[r2SCAN] Co3Si, (100) surface slab, about 8 Å thick, with Rh for the outermost Co: density of states within about 0.2 eV of the Fermi level = 0.584 states/eV per atom, spin polarisation near the Fermi level = -39.23 %, largest spin moment on one atom = 1.685 μB
[r2SCAN] (0001) V3N2 surface (R-3c, rhombohedral), 7.1 Å film: density of states within about 0.2 eV of the Fermi level = 0.820 states/eV per atom
[r2SCAN] (001) Hf2Nb2C3 surface (C2/m, monoclinic), 10.7 Å film: density of states within about 0.2 eV of the Fermi level = 0.517 states/eV per atom
[r2SCAN] YbCu2Si2, (100) surface slab, about 8 Å thick: density of states within about 0.2 eV of the Fermi level = 0.335 states/eV per atom
[HSE06] (101) Sc5Ru4In surface (P4/mmm, tetragonal), 9.4 Å film: density of states within about 0.2 eV of the Fermi level = 0.511 states/eV per atom
[BEEF-vdW] (010) MgZr3Pt2PdAl2 surface (Amm2, orthorhombic), 6.2 Å film (remark: doubtful): density of states within about 0.2 eV of the Fermi level = 1.141 states/eV per atom
[r2SCAN] (11-20) PtAg2Cu3 surface (R3m, rhombohedral), 4.1 Å film: density of states within about 0.2 eV of the Fermi level = 0.516 states/eV per atom
[PBEsol+SOC] CeCu2Si2, (100) surface slab, about 8 Å thick, with La for the outermost Ce: density of states within about 0.2 eV of the Fermi level = 0.978 states/eV per atom
[r²SCAN+D3(BJ)-ATM] (110) CaMgLa2 surface (P4/mmm, tetragonal), 14.1 Å film: density of states within about 0.2 eV of the Fermi level = 0.946 states/eV per atom
[PBEsol] Ni: density of states within about 0.2 eV of the Fermi level = 1.680 states/eV per atom, mean Fermi velocity = 2.781 10⁵ m/s, spin polarisation near the Fermi level = -79.87 %, largest spin moment on one atom = 0.596 μB; vs experiment: ordered moment = 0.6 μB (fcc, for Ni, 0 K, neutron diffraction)
[HSE06] (10-10) MgHfSn2 surface (R-3m, rhombohedral), 4.8 Å film (remark: doubtful): density of states within about 0.2 eV of the Fermi level = 0.409 states/eV per atom
[PBEsol+SOC] MgLaYAl, (110) surface slab, about 8 Å thick: density of states within about 0.2 eV of the Fermi level = 0.928 states/eV per atom